Calculated properties

At the GGA-PBEsol level, MoW3O12 [P1, No. 1] shows a density of 6.413 g/cm³, a mean distance to the nearest neighbour of 1.786 Å, a lattice constant a of 5.279 Å, a lattice constant b of 5.336 Å, a lattice constant c of 7.717 Å and a mean distance from W to its 6 nearest neighbours of 1.925 Å. According to r²SCAN, InGaP2 [Cm] has a density of 4.466 g/cm³, a mean distance to the nearest neighbour of 2.414 Å, a lattice constant a of 14.87 Å, a lattice constant b of 3.997 Å, a lattice constant c of 6.956 Å and a β of the conventional cell of 117.5 °. At the HSE level, Pb3ZnSTe2Se [Pm, No. 6] shows a density of 6.959 g/cm³, a mean distance to the nearest neighbour of 2.706 Å, a lattice constant a of 7.569 Å, a lattice constant b of 4.380 Å, a lattice constant c of 7.743 Å and a β of the conventional cell of 101.7 °. In experiments on NaSe (Li2O2 type, P63/mmc), the density is 3.35 g/cm³. At the GGA-PBEsol level, NaSe [Cmce, No. 64] shows a density of 3.630 g/cm³, a mean distance to the nearest neighbour of 2.728 Å, a lattice constant a of 8.161 Å, a lattice constant b of 8.607 Å, a lattice constant c of 5.312 Å and a mean distance from the Se site to its first shell of neighbours of 2.496 Å.